1. BaTi2O5 (C2): DFT-PBEsol formation energy -3.21 eV/atom
2. Pb2Si3C5 (C2, #5): DFT-PBE formation energy 0.49 eV/atom
3. Ti2Si3C3Sn2 (R3m, #160): rev-vdW-DF2 formation energy 0.41 eV/atom
4. Tl4C3 (R-3m, #166): DFT-PBEsol formation energy 1.57 eV/atom